[derived from HSE06, and from the study of self-trapping (r2SCAN, with the carrier's self-interaction removed), with any spin-orbit correction] perovskite CaHfO₃: calculated separation of the self-trapped hole level from the CBM (any SOC correction included in the gap) = 4.20 eV